DFT results

compound	symmetry	theory	result
Zr5Ir2Bi2	#64	DFT-r2SCAN	imaginary part of the interband dielectric function at 0.5 eV 46; imaginary part of the interband dielectric function at 0.75 eV 36; imaginary part of the interband dielectric function at 1 eV 35; imaginary part of the interband dielectric function at 1.25 eV 25; imaginary part of the interband dielectric function at 1.5 eV 23; imaginary part of the interband dielectric function at 2 eV 18
W4Mo5	#139	DFT-r2SCAN	imaginary part of the interband dielectric function at 3 eV 25; imaginary part of the interband dielectric function at 5 eV 26
Ca2Au5Al2	P4/mmm	DFT-r2SCAN	imaginary part of the interband dielectric function at 0.5 eV 69; imaginary part of the interband dielectric function at 0.75 eV 63; imaginary part of the interband dielectric function at 1 eV 34; imaginary part of the interband dielectric function at 1.25 eV 28; imaginary part of the interband dielectric function at 1.5 eV 18; imaginary part of the interband dielectric function at 2 eV 14
insizwaite (PtBi2)	-	r²SCAN+rVV10	imaginary part of the interband dielectric function at 0.5 eV 63; imaginary part of the interband dielectric function at 0.75 eV 40; imaginary part of the interband dielectric function at 1 eV 41; imaginary part of the interband dielectric function at 1.25 eV 48; imaginary part of the interband dielectric function at 1.5 eV 43; imaginary part of the interband dielectric function at 2 eV 36
NbWB3	#63	DFT-r2SCAN	imaginary part of the interband dielectric function at 0.5 eV 76; imaginary part of the interband dielectric function at 0.75 eV 73; imaginary part of the interband dielectric function at 1 eV 63; imaginary part of the interband dielectric function at 1.25 eV 57; imaginary part of the interband dielectric function at 1.5 eV 39; imaginary part of the interband dielectric function at 2 eV 23
Na6PtGe2	#166	DFT-r2SCAN	imaginary part of the interband dielectric function at 3 eV 8.8; imaginary part of the interband dielectric function at 5 eV 4.2
Ca2PdPt	#225	DFT-r2SCAN	imaginary part of the interband dielectric function at 3 eV 5.0; imaginary part of the interband dielectric function at 5 eV 3.7
CaY2Ge2	#127	DFT-r2SCAN	imaginary part of the interband dielectric function at 0.5 eV 15; imaginary part of the interband dielectric function at 0.75 eV 13; imaginary part of the interband dielectric function at 1 eV 16; imaginary part of the interband dielectric function at 1.25 eV 15; imaginary part of the interband dielectric function at 1.5 eV 20; imaginary part of the interband dielectric function at 2 eV 18